Calculated properties

We ran r2SCAN on an O vacancy near the interface of amorphous SiO2 on amorphous InGaZnO4 (model 2) (2.3 Å into the amorphous InGaZnO4 from interface 1, total charge 0, reaction: the O vacancy + H2 → 2 H on its cations) (remark: one path at one site in one model; only H's modes are counted; not checked against measurements) and found that its zero-point energy contribution to the forward reaction barrier for hydrogen (¹H) is -0.077 eV, its zero-point energy correction to the forward activation energy, with deuterium is -0.055 eV, its ΔZPE‡_rev (H) is -0.053 eV, its ΔE_ZPE,rev (D) is -0.037 eV, its ZPE correction to ΔE_rxn with ordinary hydrogen (protium) is -0.025 eV and its reaction ZPE change, products minus reactants, with D is -0.018 eV.

We ran r2SCAN on P substituting for Si at the (112)[1-10] symmetric tilt grain boundary in C11b MoSi2 (substituting on the most open Si site, one solute atom per 0.82 nm²) (remark: not checked against measurements) and found that its solute segregation energy, referenced to a substitutional site in bulk MoSi₂ (negative values favour segregation) is -0.14 eV.

We ran r2SCAN on an O atom (neighbours Zn at 1.95 Å (which has 4 O), Zn at 1.95 Å (3 O), Zn at 2.07 Å (4 O), In at 2.09 Å (5 O); 2.42 Å from the defect) at interstitial H (charge 0; as H on metal; nearest metals Zn at 1.7 Å, Zn at 1.8 Å, In at 2.8 Å, Zn at 2.9 Å and Zn at 3.3 Å) in amorphous In-Zn-O with In:Zn = 1:2 (remark: a learned potential made the glass; the structure isn't a minimum in HSE06; this form is never the stable one in HSE06) and found that its atomic s spin population ρs in the PAW sphere is 0.003 electrons and its p component of the local spin magnetization in the PAW sphere is 0.085 electrons.

We ran harmonic transition-state theory on rev-vdW-DF2 on the dissociation of Al(Me-amd)(C₂H₅)* into Al(Me-amd)* and C₂H₅* on Al/Sc-terminated Al₃Sc(111) (Me-amd: N,N'-dimethylacetamidinate) (remark: this method missed its lab check on barriers) and found that its log10 of the forward rate constant in s⁻¹ at 200 °C is 1.4, its log10 of the forward rate constant in s⁻¹ at 300 °C is 3.5, its log10 of the forward rate constant in s⁻¹ at 400 °C is 4.9 and its log10 of the reverse rate constant in s⁻¹ at 300 °C, per site at unit coverages is 7.8.